Simulation summary

Crystal  Case  Theory  Remark  log10(R_W(110)/R_Si3N4) for uptake at 250 °C  log10(R_W(110)/R_Si3N4) for uptake at 400 °C  log10(R_W(110)/R_Si3N4) for uptake at 550 °C
uncovered W(110) vs. NH2/NH-terminated amorphous Si3N4 (4.3 and 4.3 per nm² respectively)  initial uptake of MoCl5 after the inhibitor 1,2,4-triazole (100 Pa; a layer with a one-molecule gap in each cell wherever it stays), precursor pressure at the surface 10 Pa  transition-state theory on rev-vdW-DF2//r2SCAN+rVV10 (no better than guessing on published processes)  this method missed its lab check on sticking probabilities; first steps on ideal surfaces, not a film's selectivity; one patch of a glass that a learned potential made; the slab has a lower form; this approach missed its lab check on selectivity; uptake on Si3N4 may be too high; uptake on W(110) may be too high  0.0  0.5  5.5